Simulation summary

| Crystal | Symmetry | Case | Theory | Remark | Result |
|---|---|---|---|---|---|
| monoclinic hafnium oxide | - | Na_{Hf} defect, overall spin moment 0 μB when the defect charge is -1, 1 μB when it is -2 | DD-r2SCAN | one charge is never the lowest (negative U); such values missed their lab check | lattice relaxation energy in charge state -2, starting from the relaxed structure of charge state -1 4.84 eV |
| 4H-SiC | P63mc | interstitial Si, net spin 0 μB at charge +4 and 1 μB at charge +3, in a metastable form at charge +3 | HISS | one charge is never the lowest (negative U); an unsure charge correction; such values missed their lab check | lattice relaxation energy in charge state +4, starting from the relaxed structure of charge state +3 0.38 eV; Huang–Rhys factor in charge state +4, starting from the geometry of charge state +3 4.9; effective phonon energy ħΩ in charge state +4, along the +4/+3 configuration coordinate 71 meV; lattice relaxation energy in charge state +3, starting from the relaxed structure of charge state +4 0.27 eV; Huang–Rhys factor in charge state +3, starting from the geometry of charge state +4 3.8; effective phonon energy ħΩ in charge state +3, along the +4/+3 configuration coordinate 59 meV |
| monoclinic IGZO | P2/m | V_{O}-Sn_{Ga} associate, cation-ordered structure, O site coordinated by 1 Ga + 3 In, average distance 2.15 Å, total magnetic moment 0 μB for q = +3 and 1 μB for q = +2, metastable configuration for q = +2 | r2SCAN | one charge is never the lowest (negative U); the pair isn't bound at some charges; from an extrapolated curve; such values missed their lab check | lattice relaxation energy in charge state +2, starting from the relaxed structure of charge state +3 1.12 eV |
| beta-Si3N4 | P63/m | Os on Si's site, net spin 2 μB at charge +2 and 1 μB at charge +1 | HSE06 | the spin is unsure; such values missed their lab check | lattice relaxation energy in charge state +2, starting from the relaxed structure of charge state +1 0.53 eV; Huang–Rhys factor in charge state +2, starting from the geometry of charge state +1 6.9; effective phonon energy ħΩ in charge state +2, along the +2/+1 configuration coordinate 62 meV; lattice relaxation energy in charge state +1, starting from the relaxed structure of charge state +2 0.55 eV; Huang–Rhys factor in charge state +1, starting from the geometry of charge state +2 7.0; effective phonon energy ħΩ in charge state +1, along the +2/+1 configuration coordinate 64 meV |